First-principles data

We ran HSE06 ΔSCF on r²SCAN+rVV10 geometries on a Hf atom (bonded to 4 F, and to 2 O of the surface) of intact adsorbed HfF4 on a-SiO$_2$ with CH$_3$ bonded to surface Si at 4.1 groups/nm² (surface coverage 0.69 nm⁻²) (remark: its lab check passed, but had no case like this; one small patch, and a learned potential made the glass; its calibration, in a metal, may not carry over; less sure for a transition metal in a compound) and found that its BE(Hf 4f7/2) relative to E$_{vac}$ of the surface prior to adsorption (single-line experimental calibration) is 22.42 eV.
We ran HSE06 ΔSCF on r²SCAN+rVV10 geometries on a surface Hf atom (bonded to 6 O, and to N of the adsorbate; 3.3 Å below the adsorbate-free surface's top heavy atom) beside intact adsorbed N2H4 on non-crystalline HfO$_2$ carrying 6.7 OH per nm² of surface (surface coverage 0.84 nm⁻²) (remark: its lab check passed, but had no case like this; one small patch, and a learned potential made the glass; its calibration, in a metal, may not carry over; less sure for a transition metal in a compound) and found that its BE(Hf 4f7/2) relative to E$_{vac}$ of the surface prior to adsorption (single-line experimental calibration) is 20.79 eV.
We ran HSE06 ΔSCF on r²SCAN+rVV10 geometries on a Hf atom (bonded to 4 O) of gaseous tetrakis(tert-butoxo)hafnium (Hf(OtBu)4) (isolated molecule) (remark: its lab check passed, but lacked some of these elements; its calibration, in a metal, may not carry over; less sure for a transition metal in a compound) and found that its Hf 4f7/2 core-electron binding energy (CEBE) relative to vacuum after calibration to a single measured line is 21.09 eV.
When a Hf atom (in AlCl2H5HfN3; bonded to 3 N, and to 4 N of the surface) of the adsorbed product of the step Hf-N-H* + AlCl3 → Hf-N-AlCl2* + HCl (earlier: HfCl4 binds at N-H and loses Cl as HCl, then NH3 replaces the grafted group's Cl with NH2, releasing HCl (three times)) on Si$_3$N$_4$(0001) (β phase, NH$_2$: 6.0 nm⁻², NH: 6.0 nm⁻²) (surface coverage 0.67 nm⁻²) is calculated with PBEsol ΔSCF on r²SCAN+rVV10 geometries (remark: its lab check passed, but had no case like this; its calibration, in a metal, may not carry over; the product may have lower forms; less sure for a transition metal in a compound), the BE(Hf 4f7/2) relative to E$_{vac}$ of the surface prior to adsorption (single-line experimental calibration) is 19.01 eV.
We ran PBEsol ΔSCF on r²SCAN+rVV10 geometries on a Hf atom (in Cl3Hf; bonded to 3 Cl, and to 3 O of the surface) of reacted HfCl4 (split into Cl3Hf (on O) and Cl (with no bond to the surface)) on AlN(0001) with OH (θ = 3/4) and H$_2$O (θ = 1/4) coadsorbed on separate top-layer Al atoms (surface coverage 1.00 nm⁻²) (remark: its lab check passed, but had no case like this; the slab has an unscreened polarization field; the surface is metastable, as it has a lower form; the slab's own field lowers the top's lines by roughly 0.55 eV against the substrate's; its calibration, in a metal, may not carry over; other products may be lower; less sure for a transition metal in a compound) and found that its BE(Hf 4f7/2) relative to E$_{vac}$ of the surface prior to adsorption (single-line experimental calibration) is 21.51 eV.